Task: estimate the PBEsol result for monoclinic Au3InBi (space group #10) (-2% biaxial strain in the (001) plane) (remark: doubtful).
Answer: E_strained − E_unstrained 3.396 meV per atom

Task: estimate the WC result for tetragonal HfNb2N3 (space group #139) (+2% uniaxial strain along [001]).
Answer: average DOS within approximately ±0.2 eV of the Fermi level 0.363 states/eV per atom